DFT results

| Formula | System | Method | Remark | Relative TS energy ΔETS (w.r.t. the gas-phase reactant and guest-free glass) [eV] | E_act with respect to the molecule's most favorable state next to the bond [eV] |
|---|---|---|---|---|---|
| SiO2 glass | reaction Si-O + H2O → Si-OH + H-O of one molecule with one Si-O bond, mean over 3 typical bonds | r2SCAN+rVV10 | barely checked against measurements; a learned potential made the glass; probably about 0.2 eV too low, to judge by coupled cluster on molecules | 1.22 | 1.69 |